Simulation summary

HSE06 on r2SCAN geometries predicts that an O atom (bonded to 2 Ga and 1 Zn at 1.86 to 1.95 Å) in amorphous InGaZnO4 of low density (5.53 g/cm³) (defect-free, quenched sample 6) (remark: such values missed their lab check; a learned potential made the glass) has a ¹⁷O quadrupole coupling C_Q (eQV_zz/h) of 4.84 MHz.